Computed values

Formula  System  Theory  Remark  Core-level C 1s binding energy (from the vacuum level of the adsorbate-free surface, calibrated to one measured line) [eV]
SiO2 (amorphous, 4.1 surface OH per nm²)  C atom (in a molecule with no bond to the surface; bonded to H, 2 C and Ru; one of 5 alike) of intact adsorbed (2,4-dimethylpentadienyl)(ethylcyclopentadienyl)ruthenium, 0.69 nm⁻² coverage  PBEsol ΔSCF on r²SCAN+rVV10 geometries  its lab check passed, but had no case like this; one small patch, and a learned potential made the glass; the surface is metastable, as it has a lower form  289.97